formula, system, theory, remark, result
amorphous 2:3:1 indium-gallium-zinc oxide, "O atom (of a hydroxyl; neighbours Ga at 1.91 Å (which has 5 O), In at 2.37 Å (6 O); H at 0.974 Å; 0.97 Å from the defect) at interstitial H (charge +1; as a hydroxyl; nearest metals Ga at 2.3 Å, Ga at 2.6 Å, In at 2.6 Å, In at 3.0 Å and Ga at 3.0 Å)", r2SCAN meta-GGA, "such values missed their lab check; a learned potential made the glass; the sign means little, as η is near 1", electric quadrupole coupling constant C_Q of the O-17 nucleus 6.19 MHz; ηQ 0.85
"thermal ALD of CuAl2 on Al/Cu-terminated θ-CuAl2(101) from [CuI]3, then Al(CH3)3", "doses: 10 Pa for 2 s then 100 Pa for 10 s, with 5 s purges", a mean-field microkinetic model on r²SCAN+rVV10//rev-vdW-DF2 (worse than guessing on published processes), "this model missed its lab check; growth may be false or begin too cold, as the functionals may put it too far downhill; growth from the precursor alone may be false; saturation is unsure, as dense layers rebuild the surface; unlimited, CVD-like growth from an endless supply of gas, off the film's composition, with solid C favoured; not yet steady", net Al growth per cycle at 200 °C 0.029 atoms/nm²; net Cu growth per cycle at 200 °C 2.8 atoms/nm²
free-standing (011) slab of monoclinic (P21/c) Hf0.5Zr0.5O2 with 8 cation layers, "Hf and Zr on alternating planes, each surface covered with 3 NH3 per 38 Å² cell", PBEsol on r²SCAN+rVV10 geometries, not checked against measurements, "surface energy σ (mean of both faces, relative to the crystal and free NH3 at 0 K) 0.2 J/m2; energy measured from the monoclinic (P21/c) bulk and a reservoir of free NH3 at 0 K 71.1 meV per cation; E_ads per NH3 on the clean slab (negative if exothermic) -1.030 eV"
OH-terminated amorphous InGaZnO4 (6.9 OH nm⁻²), "band of the bend of OH bonded to Ga and In (one mode per cell) at the reacting site before the step O-H* + TiCl4 → O-TiCl3* + HCl, slab model with a cell area of 1.2 nm²", DFT (PBEsol), "not checked against measurements; one small patch, and a learned potential made the glass; rough, from few k-points", in-plane IR intensity per cell (x + y) 140 km/mol